[LC-ωPBE-D3(BJ)/SMD//B3LYP-D4] Si–N bond cleavage by H2O, aided by H2PO4⁻(aq), in the Si(NH2)2F-NHSiH3 cluster model of silicon nitride, extra explicit waters: 3, etchant: 1 M, mechanism: associative (remark: this method missed its lab check): Gibbs energy of the eighth transition state relative to the separated reactants (Si-N breaks, 25 °C) = -29.9 kJ/mol, ΔG of the product complex vs. separated reactants (25 °C) = -71.4 kJ/mol